compound  space group  method  result
LiMnHfSe4  Imma, No. 74  r²SCAN  formation energy -1.23 eV/atom
ZrPd6Au  P4/mmm  r²SCAN  volume 15.8 Å³/atom
Sr2LaBiO6  P21/c  HSE06  calculated band gap 3.47 eV
Cu2BeGeSe4  I-4, No. 82  the study of doping limits (r2SCAN, against HSE06's band edges)  p-type doping limit above the valence-band top 0.02 eV; n-type doping limit below the conduction-band bottom 0.59 eV
K2Cu2HfSe4  C2/m, No. 12  r²SCAN  density 5.56 g/cm³; energy above competing phases 1 meV/atom; cohesive energy 4.03 eV/atom
silver chromium diselenide  R3m, No. 160  r²SCAN  flatness of the equilibrium shape 1
ordered W0.5Mo0.5C  P-6m2, No. 187  r²SCAN  volume 10.4 Å³/atom
GdOs2Al2B  P4/mmm, No. 123  r²SCAN  net magnetic moment 1.20 μB/atom
Cu3SiSe4  I-42m, No. 121  r²SCAN  volume 20.5 Å³/atom
Pu2Tl3(001)  I4/mmm, No. 139  r²SCAN  work function 3.81 eV
Sc2Tc  I4/mmm, No. 139  PBEsol  formation energy -0.18 eV/atom
KAg3Ga20S32  I-42m  HSE06  calculated band gap with spin-orbit coupling 2.38 eV; density 3.61 g/cm³; energy above competing phases 30 meV/atom